Task: estimate the HSE result for S_O–Nb_Hf in monoclinic hafnium oxide (P2_1/c) (most stable configuration of each charge state) (remark: not checked against measurements).
Answer: change in formation energy at a hydrostatic volume change of -1.5% (charge +1, Fermi level at the valence band top) -6 meV, change in formation energy at a hydrostatic volume change of +1.5% (charge +1, Fermi level at the valence band top) -35 meV, change in formation energy at -2% biaxial strain in the (001) plane (charge +1, Fermi level at the valence band top) 338 meV, change in formation energy at +2% biaxial strain in the (001) plane (charge +1, Fermi level at the valence band top) -371 meV, change in formation energy at -1% strain under uniaxial stress along [100] (charge +1, Fermi level at the valence band top) -45 meV and change in formation energy at +1% strain under uniaxial stress along [100] (charge +1, Fermi level at the valence band top) 35 meV

Task: estimate the HSE result for Cl_C–B_Si in 4H-silicon carbide (P6_3mc) (most stable configuration of each charge state) (remark: not checked against measurements).
Answer: change in formation energy at a hydrostatic volume change of -1.5% (charge +1, Fermi level at the valence band top) 92 meV, change in formation energy at a hydrostatic volume change of +1.5% (charge +1, Fermi level at the valence band top) -94 meV, change in formation energy at -2% biaxial strain in the (001) plane (charge +1, Fermi level at the valence band top) 345 meV, change in formation energy at +2% biaxial strain in the (001) plane (charge +1, Fermi level at the valence band top) -243 meV, change in formation energy at -1% strain under uniaxial stress along [100] in the most favourable orientation (charge +1, Fermi level at the valence band top) 87 meV and change in formation energy at +1% strain under uniaxial stress along [100] in the most favourable orientation (charge +1, Fermi level at the valence band top) -56 meV